Computed values

Calculations on Al18 In17 P36 Sn1 (space group Pm) with r2SCANh yield a density of 3.70 g/cm3 and a decomposition energy ΔE_d (compound minus competing phases) of 31 meV/atom.
With DFT-r2SCAN, we obtain for As1 C1 (space group P63/mmc) (no spin) a density of 4.68 g/cm3 and an energy of cohesion of 4.60 eV per atom.
Calculations on Na3OBr (space group Pm-3m) with DFT-r2SCAN yield a density of 2.95 g/cm3, a decomposition energy ΔE_d (compound minus competing phases) of -5 meV/atom and an energy of cohesion of 3.04 eV per atom.
In experiments on Cd3As2 (P42/nmc), the density is 6.25 g/cm³ (D5_9). Calculations on alpha″-tricadmium diarsenide (space group P42/nmc) with r2SCAN+rVV10 yield a density of 6.33 g/cm3, a decomposition energy ΔE_d (compound minus competing phases) of -34 meV/atom, an energy of cohesion of 2.17 eV per atom and an electronic DOS g(E_F) of 0.00 per eV per atom.
Calculations on Fe1 P1 W1 (space group Pnma) with DFT-r2SCAN yield a density of 12.60 g/cm3, a decomposition energy ΔE_d (compound minus competing phases) of 24 meV/atom, an energy of cohesion of 5.62 eV per atom and an electronic DOS g(E_F) of 0.43 per eV per atom.
With DFT-r2SCAN, we obtain for La2Sn2O7 (lanthanum stannate) (space group Fd-3m) a density of 6.75 g/cm3, a decomposition energy ΔE_d (compound minus competing phases) of -120 meV/atom and an energy of cohesion of 5.93 eV per atom.
Calculations on UCo3Si2 (space group C2/m) with r2SCAN+rVV10 yield a density of 9.72 g/cm3, a decomposition energy ΔE_d (compound minus competing phases) of 56 meV/atom, an energy of cohesion of 5.55 eV per atom and an electronic DOS g(E_F) of 0.51 per eV per atom.
With r2SCAN+rVV10, we obtain for Al3 Re1 Th2 (space group P63/mmc) a density of 9.90 g/cm3, a decomposition energy ΔE_d (compound minus competing phases) of -22 meV/atom, an energy of cohesion of 5.74 eV per atom and an electronic DOS g(E_F) of 0.48 per eV per atom.
With DFT-r2SCAN, we obtain for CoCu3Al4 (space group Im-3m) a density of 5.97 g/cm3, a decomposition energy ΔE_d (compound minus competing phases) of 38 meV/atom, an energy of cohesion of 4.13 eV per atom and an electronic DOS g(E_F) of 0.27 per eV per atom.
With DFT-r2SCAN, we obtain for RbC2O2 (space group C2/m) a density of 2.87 g/cm3, a decomposition energy ΔE_d (compound minus competing phases) of 247 meV/atom and an energy of cohesion of 5.43 eV per atom.
With r2SCAN+U, we obtain for Fe1 O6 Sr2 U1 (space group P21/c) a density of 6.68 g/cm3 and a decomposition energy ΔE_d (compound minus competing phases) of 19 meV/atom.
Calculations on NaZr2S4 (space group R-3m) with DFT-r2SCAN yield a density of 3.69 g/cm3, a decomposition energy ΔE_d (compound minus competing phases) of 30 meV/atom, an energy of cohesion of 5.23 eV per atom and an electronic DOS g(E_F) of 0.42 per eV per atom.
With r2SCAN0, we obtain for Mg7 Mn1 O32 Sc16 (space group P-43m) a density of 3.64 g/cm3 and a decomposition energy ΔE_d (compound minus competing phases) of 44 meV/atom.
With DFT-r2SCAN, we obtain for Ba2 Ca1 O6 U1 (space group P21/c) a density of 6.58 g/cm3, a decomposition energy ΔE_d (compound minus competing phases) of -52 meV/atom and an energy of cohesion of 6.26 eV per atom.
With DFT-r2SCAN, we obtain for Hf3 Ti1 V8 (space group Cm) a density of 8.43 g/cm3, a decomposition energy ΔE_d (compound minus competing phases) of 56 meV/atom, an energy of cohesion of 5.04 eV per atom and an electronic DOS g(E_F) of 1.43 per eV per atom.
With r2SCAN+rVV10, we obtain for Os1 Se3 Th4 (space group P2/c) a density of 10.47 g/cm3, a decomposition energy ΔE_d (compound minus competing phases) of 7 meV/atom, an energy of cohesion of 6.73 eV per atom and an electronic DOS g(E_F) of 0.50 per eV per atom.